Simulation summary

compound & space group & method & energy of formation [eV per atom] & experiment \\
\hline
rocksalt hafnium(IV) carbide & - & r2SCAN & -1.1 & formation enthalpy = -52.3 kcal/mol, or -1.13 eV/atom (298 K) \\
copper aluminium ditelluride (CuAlTe$_{2}$) & I-42d, no. 122 & HSE06+D3 & -0.4 & - \\
CrFeAs & P-62m, no. 189 & r2SCAN & -0.1 & - \\
Sc$_{3}$CuSi$_{3}$ & C2/m, no. 12 & r2SCAN & -0.8 & - \\